With PBEsol (partly with r²SCAN force constants) + T-matrix and Boltzmann transport, we obtain for a Rh-for-In substitution in ZnInGaO₄ (R3m) (ordered model, neutral, 1e20 defects/cm³) (remark: the same calculation in r2SCAN missed its lab check; the real, disordered material conducts heat much less well) a lattice thermal conductivity perpendicular to the c axis at 300 K of 24.2 W/m·K and a lattice thermal conductivity along the c axis at 300 K of 16.1 W/m·K.
Calculations on the decomposition of *HCOOH to *HCO and *OH on C₂H₅-modified Ru(10-15) (C₂H₅ coverage 5.9 nm⁻²) (1.35 nm² cell) with RPBE//rev-vdW-DF2 (remark: the layer has a lower arrangement that the search missed; the barrier may be too high, as the path starts above the reactants' lowest state; the layer rearranges into a higher form than its reference, and a lower one may exist; the search may have missed a lower arrangement of the layer; any barrier to entering the layer is left out) yield an E_TS − E(gas-phase reactant) of 1.77 eV.
With rev-vdW-DF2//r²SCAN+rVV10, we obtain for the etch step HBr(g) → Br (on 1 Al) + H (on 1 O), with the surface's O-Al and O-Al parted (HBr splitting its H-Br bond, starting over Al and O) on a-Al₂O₃ (7.2 F/nm²) (1.11 nm² cell) (remark: not checked against measurements; a lower path may exist; a surface atom is also pulled from its site; one patch of a glass that a learned potential made; the surface is metastable, as it has a lower form) an activation barrier relative to the adsorbed reactants of 0.38 eV, a transition-state energy relative to the separated reactants of -0.23 eV and a reverse barrier of 0.87 eV.
Calculations on In-site-doped InP (F-43m) with 3.1×10²⁰ Tl atoms per cm³ (1.56% of that sublattice) (periodic array of neutral dopants, at the undoped r2SCAN+rVV10 lattice, no spin-orbit coupling) with TASK on r²SCAN geometries (remark: not checked against measurements) yield a number of mobile carriers per dopant in the bands of the host of 0.00.